Computed values

| Formula | Space group | Case | Functional | Result | expt. |
|---|---|---|---|---|---|
| CsGeSe$_{3}$ | P$\bar{1}$, No. 2 | - | r2SCAN+rVV10 | density 4.36 g/cm³; energy above competing phases 77 meV/atom; cohesive energy 3.28 eV/atom | CsGeSe3 (orthorhombic): density = 4.319 g/cm³ (single crystal, calculated from X-ray cell) |
| Hf2CoPd | Fm-3m | - | r2SCAN | density 12.66 g/cm³; energy above competing phases 106 meV/atom; cohesive energy 5.83 eV/atom; states at Fermi level 0.72 per eV per atom | - |
| Sc$_{3}$Ni$_{4}$Al | R$\bar{3}$m, No. 166 | - | r2SCAN | density 5.65 g/cm³; energy above competing phases 46 meV/atom; cohesive energy 4.80 eV/atom; states at Fermi level 0.62 per eV per atom | - |
| TiTaSe4 | P2/m | - | r2SCAN+rVV10 | density 6.81 g/cm³; energy above competing phases 3 meV/atom; cohesive energy 5.13 eV/atom; states at Fermi level 0.38 per eV per atom | - |
| CuSbF$_{6}$ | Fm$\bar{3}$m, No. 225 | - | r2SCAN | density 3.79 g/cm³; energy above competing phases 62 meV/atom; cohesive energy 3.64 eV/atom | - |
| Cu$_{7}$FeSn$_{4}$Se$_{4}$S$_{8}$ | P1, No. 1 | - | r2SCAN | density 5.02 g/cm³; energy above competing phases 65 meV/atom; cohesive energy 3.65 eV/atom | - |
| pyrochlore Y$_{2}$Mo$_{2}$O$_{7}$ | - | - | r2SCAN | density 5.91 g/cm³; energy above competing phases 53 meV/atom; cohesive energy 6.48 eV/atom; states at Fermi level 0.23 per eV per atom | - |
| Mg3ZnS4 | P3m1 | - | r2SCAN | density 2.53 g/cm³; energy above competing phases 31 meV/atom; cohesive energy 3.77 eV/atom | - |
| Pd$_{16}$N | Im$\bar{3}$m, No. 229 | NM calculation | r2SCAN | density 11.51 g/cm³; cohesive energy 4.06 eV/atom; states at Fermi level 1.513 per eV per atom | - |
| Cu$_{5}$Au$_{6}$ | Immm, No. 71 | - | LDA | density 15.62 g/cm³; energy above competing phases 42 meV/atom; states at Fermi level 0.26 per eV per atom | - |
| RbInSb | P$\bar{3}$m1, No. 164 | - | r2SCAN+rVV10 | density 3.98 g/cm³; energy above competing phases 187 meV/atom; cohesive energy 2.41 eV/atom; states at Fermi level 0.10 per eV per atom | - |
| wolframite-type MnMoO$_{4}$ | - | - | r2SCAN+rVV10 | density 5.38 g/cm³; energy above competing phases -75 meV/atom; cohesive energy 5.67 eV/atom | MnMoO4 (monoclinic, C2/m): density = 4.05 g/cm³ (298 K) |
| K$_{2}$Y$_{2}$B$_{2}$TeO$_{10}$ | P2$_{1}$/c, No. 14 | - | r2SCAN | density 4.33 g/cm³; energy above competing phases -3 meV/atom; cohesive energy 5.77 eV/atom | - |
| Ni$_{4}$Si | I4/m, No. 87 | - | r2SCAN | density 8.39 g/cm³; energy above competing phases 58 meV/atom; cohesive energy 4.93 eV/atom; states at Fermi level 0.88 per eV per atom | - |
| LiIn$_{5}$Te$_{8}$ | P$\bar{4}$2m, No. 111 | - | r2SCAN+rVV10 | density 5.44 g/cm³; energy above competing phases 6 meV/atom; cohesive energy 3.00 eV/atom | - |
| Hf$_{2}$CoP | P2$_{1}$/m, No. 11 | - | PBEsol | density 11.82 g/cm³; energy above competing phases -13 meV/atom; states at Fermi level 0.69 per eV per atom | - |
| Zr$_{3}$WC$_{4}$ | Pm$\bar{3}$m, No. 221 | - | r2SCAN | density 8.60 g/cm³; cohesive energy 7.60 eV/atom; states at Fermi level 0.305 per eV per atom | - |
| MgV5O10 | P1 | - | r2SCAN+U+rVV10 | density 4.21 g/cm³; energy above competing phases 74 meV/atom | - |
| Y$_{3}$In | P6$_{3}$/mmc, No. 194 | - | r2SCAN | density 5.43 g/cm³; energy above competing phases 20 meV/atom; cohesive energy 4.04 eV/atom; states at Fermi level 0.76 per eV per atom | - |
| AuTi$_{5}$N$_{4}$ | P6$_{3}$/mmc, No. 194 | - | PBEsol | density 7.58 g/cm³; energy above competing phases 28 meV/atom; states at Fermi level 0.62 per eV per atom | - |
| Sc11Ga20ReO48 | F222 | - | r2SCAN | density 5.56 g/cm³; energy above competing phases 87 meV/atom; cohesive energy 5.65 eV/atom | - |
| Ag$_{2}$Ga | P$\bar{6}$2m, No. 189 | - | r2SCAN | density 9.42 g/cm³; energy above competing phases 0 meV/atom; cohesive energy 2.87 eV/atom; states at Fermi level 0.31 per eV per atom | - |
| NaCu3Sb2 | C2/m | - | r2SCAN | density 6.28 g/cm³; energy above competing phases 41 meV/atom; cohesive energy 3.09 eV/atom; states at Fermi level 0.28 per eV per atom | - |
| CuSnPTe | R3m, No. 160 | - | r2SCAN+rVV10 | density 5.57 g/cm³; energy above competing phases 110 meV/atom; cohesive energy 3.52 eV/atom; states at Fermi level 0.20 per eV per atom | - |